DFT results

PBE predicts that Na<sub>2</sub>H<sub>2</sub>NI in Pm has a d<sub>avg</sub> (N site to first-shell neighbours) of 1.034 Å.
PBE gives Na<sub>2</sub>H<sub>2</sub>NCl in Pm a d<sub>avg</sub> (N site to first-shell neighbours) of 1.040 Å.